Compound	Symmetry	Method	Spontaneous magnetization [T]	Spin polarization ratio at the Fermi level [%]
hexagonal Sc2CrAl3	P63/mmc, no. 194	r2SCAN meta-GGA	0.35	-14